Calculated properties

rev-vdW-DF2//r2SCAN+rVV10 gives the reaction O-AlEt2* + OH → O-AlEt(OH)* + Et (ligand's substitution by a radical; following O-H* + AlEt3 → O-AlEt2* + C2H6; the grafted Al is bonded to one O and one OH of the surface) on α-cristobalite SiO2(101) with 4.9 single silanols per nm² (1.63 nm² cell) (remark: not checked against measurements; the surface has already gained unpaired spins) an adsorption energy before reaction (negative if bound) of -2.88 eV.

r2SCAN+rVV10 gives the reaction SnCl2(g) + H* → SnHCl2* (insertion in a surface bond) at a surface Ge atom on H/Ge(001)-(2×1) (slab model with a 2.56 nm² lateral cell) (remark: not checked against measurements) an adsorption energy before reaction (negative if bound) of -0.77 eV and a reaction energy (from the separated reactants to the product) of -0.70 eV.